DFT results

With DFT-r2SCAN, we obtain for La2Ag3AuSn4 in P-4m2 a DOS(E<sub>F</sub>) of 0.42 per eV per atom.
Calculations on NiCu3 in Cmmm with DFT-r2SCAN yield an ε<sub>2</sub>^inter(0.5 eV) of 41, an ε<sub>2</sub>^inter(0.75 eV) of 42, an ε<sub>2</sub>^inter(1 eV) of 43, an ε<sub>2</sub>^inter(1.25 eV) of 35, an ε<sub>2</sub>^inter(1.5 eV) of 28 and an ε<sub>2</sub>^inter(2 eV) of 17.
With DFT-r2SCAN, we obtain for CNSc<sub>6</sub>Sn<sub>2</sub> in P4/mmm (remark: metallic, and in good metals electrons carry most of the heat) a Pugh's ratio B/G of 1.29, a longitudinal sound velocity of 6.80 km s⁻¹, a transverse sound velocity of 4.20 km s⁻¹, an average sound velocity of 4.63 km s⁻¹, a Debye temperature of 526 K and a κ<sub>L</sub>,min of 1.2 W/m-K.
Calculations on CrMgS<sub>4</sub>Y in Imma with DFT-r2SCAN yield a hydrostatic pressure coefficient of the energy gap of 2.8 meV/GPa, a calculated V(dE_g/dV) of -0.20 eV, a calculated V(∂E<sub>g</sub>^dir/∂V) of -0.86 eV, a volume dependence of the magnetic moment, ∂ln m/∂ln V of 0.35 and a bulk modulus of elasticity of 71.7 GPa.
With DFT-r2SCAN, we obtain for Pd<sub>3</sub>W in Pmmn a density of states at the Fermi energy including spin-orbit interaction of 0.64 per eV per atom.
With DFT-HSE06, we obtain for AmMoO<sub>4</sub> in C2/c a calculated E<sub>g</sub> (direct) of 1.09 eV.
Calculations on PbCu4(SeO3)4Br2 in C2/c with DFT-r2SCAN yield an electron density-of-states effective mass of 5.9 m0, an effective conduction band density of states (300 K) of 3.6e+20 per cm³, a spacing of the two lowest conduction bands in the spin channel of the CBM of 0.00 eV, an effective mass of holes of 25 m0, a density of states effective mass of holes of 11 m0 and a valence band effective density of states N<sub>v</sub> at 300 K of 8.8e+20 per cm³.
Calculations on As<sub>3</sub>NaSi<sub>3</sub> in Pbam with DFT-r2SCAN yield a hole mass along the b-axis of 0.64 m0, a hole eff. mass (c direction) of 2.3 m0 and an effective hole mass parallel to a of 4.2 m0.